DFT results

Calculations on WMoSe2Te2 (space group P3m1) (+0.75% uniaxial strain along [11-20]) with rev-vdW-DF2 yield a volume per atom of 23.0 Å³/atom.
With GGA-PBEsol, we obtain for WCaBa<sub>2</sub>S<sub>6</sub> (space group I4/m, no. 87) a volume per atom of 24.3 Å³/atom.
With PET-MAD-S 1.6+D3(BJ) (machine-learned potential), we obtain for TiZrPb<sub>2</sub>O<sub>6</sub> (space group P4mm, no. 99) (-3% biaxial strain in the (100) plane) a volume per atom of 13.0 Å³/atom.
With EAM (force field), we obtain for NiAgCo<sub>6</sub> (space group P-6m2, no. 187) a volume per atom of 12.0 Å³/atom.